Computed values

formula & symmetry & functional & result & measured \\
\hline
Li$_4$Mg$_3$HgAs$_4$ & #215 & PBEsol, fully quasi-harmonic & mean linear thermal expansion coefficient at 300 K (full QHA, PBEsol) 18.6 ppm/°C & - \\
LiVSi2O6 & C2/c & DFT-PBE & magnetic moment 0.00 μB/atom & - \\
2H-MoSe2 & P63/mmc & r²SCAN+D4 & theoretical VBM–CBM gap 1.01 eV & band gap 1.1 eV (indirect) \\
LiHoO2 & P3m1 & DFT-r2SCAN & enthalpy of formation -3.15 eV per atom & - \\